Calculated properties

Q: What does DFT (r2SCAN) give for Tc on the Si site in quartz (silica) [P3221, No. 154] (ground-state structure at each charge state q) (remark: the supercell may bias an open shell's anisotropy; not checked against measurements)?
A: The strain derivative of the defect formation energy, dE_f/dε, for biaxial tension in the (001) plane, q = -1, E_F at the VBM is -113 meV/%, the lowest slope of formation energy vs. tensile strain among defect orientations, uniaxial stress along [100], charge -1, Fermi level at the valence band maximum is -69 meV/% and the formation energy change per unit tensile strain under [100] uniaxial stress, highest value over orientations, q = -1, E_F at the valence band maximum is -13 meV/%.

Q: What does DD-r2SCAN give for a pair made of Ti on the Hf site and an O-site vacancy in o-hafnium oxide [Pca21, No. 29] (ground-state structure at each charge state q) (remark: the supercell may bias an open shell's anisotropy; not checked against measurements)?
A: The strain derivative of the defect formation energy, dE_f/dε, for biaxial tension in the (001) plane, q = +1, E_F at the VBM is -5 meV/% and the ∂E_form/∂ε for [100] uniaxial loading with free lateral relaxation, tensile strain positive, charge +1, Fermi energy at the VBM is -6 meV/%.

Q: What does DFT (r2SCAN) give for Cr on the Ga site in beta-gallium oxide [C2/m, No. 12] (ground-state structure at each charge state q) (remark: the supercell may bias an open shell's anisotropy; not checked against measurements)?
A: The strain derivative of the defect formation energy, dE_f/dε, for biaxial tension in the (001) plane, q = +1, E_F at the VBM is 41 meV/% and the ∂E_form/∂ε for [100] uniaxial loading with free lateral relaxation, tensile strain positive, charge +1, Fermi energy at the VBM is 20 meV/%.

Task: estimate the DD-r2SCAN result for a vacancy of Al next to interstitial H in alpha-Al2O3 [R-3c] (in its lowest form at each charge) (remark: the supercell may bias an open shell's anisotropy; not checked against measurements).
Answer: strain derivative of the defect formation energy, dE_f/dε, for biaxial tension in the (001) plane, q = -1, E_F at the VBM -140 meV/%, lowest slope of formation energy vs. tensile strain among defect orientations, uniaxial stress along [100], charge -1, Fermi level at the valence band maximum -55 meV/% and formation energy change per unit tensile strain under [100] uniaxial stress, highest value over orientations, q = -1, E_F at the valence band maximum -41 meV/%